Calculated properties

compound & case & method & remark & result \\
\hline
6L WSe$_2$ with AbA/CaC/BcB/CaC/AbA/BcB stacking & site order: bottom to top, uppercase = anion & r2SCAN+rVV10 & not checked against measurements & areal binding energy per interlayer interface 21.92 meV/Å² \\
gas-phase ligand exchange SnCl2 + Al(N(CH3)2)3 → Sn(N(CH3)2)Cl + Al(N(CH3)2)2Cl & - & ωB97M-V//ωB97X-D3(BJ) & not checked against measurements & ΔH$_{rxn}$ at 298 K -8.1 kJ/mol; molar Gibbs energy change on reaction at 100 °C and a pressure of 1 bar -13.8 kJ/mol; molar Gibbs energy change on reaction at 200 °C and a pressure of 1 bar -15.4 kJ/mol; molar Gibbs energy change on reaction at 300 °C and a pressure of 1 bar -17.1 kJ/mol; molar Gibbs energy change on reaction at 400 °C and a pressure of 1 bar -18.8 kJ/mol \\